a free-standing (-111) slab of monoclinic (P21/c) ZrO2 with 6 cation layers (H2O-covered faces (2 per face), doped with 2 Y on Zr sites and 1 O vacancy per 44 Å² cell, dopants in the topmost cation layer) was studied in one-shot HSE06 on r²SCAN+rVV10 orbitals and geometries (remark: the same calculation in r2SCAN+rVV10 missed its lab check), where its dopant segregation energy E_seg referenced to the film's middle layers (negative when segregation is favoured) equals -0.857 eV per Y.

a vacuum-separated HfO2 (010) slab containing 6 cation planes and constructed from the non-centrosymmetric orthorhombic structure (space group Pca2_1) (polar axis c, 2×1 cell, bare, doped with 2 Y for Hf and 1 O vacancy per 53 Å² cell, dopants in the second cation layer at the face with the higher vacuum level before doping) was studied in one-shot HSE06 on r²SCAN+rVV10 orbitals and geometries (remark: the same calculation in r2SCAN+rVV10 missed its lab check; includes the doped film's leaving its phase with the dopants in the middle), where its dopant segregation energy E_seg referenced to the film's middle layers (negative when segregation is favoured) equals 0.125 eV per Y.